compound, symmetry, case, method, computed energy band gap [eV], measured
(110)-oriented zincblende Si0.5Ge0.5 surface, "F-43m, cubic", 9.8 Å thick hydrogen-passivated film, PBE0@PBE, 2.3, "Si0.5Ge0.5 (alloy, amorphous): optical gap 1.43 eV (film, hydrogenated a-Si,Ge:H, about 50 at.% Ge, magnetron sputtered, Tauc plot)"
(111)-oriented Cu surface, -, 4.2 Å thick, DFT (r2SCAN), 0.0, "bulk Cu (Fm-3m): band gap 0 eV (a metal, no gap)"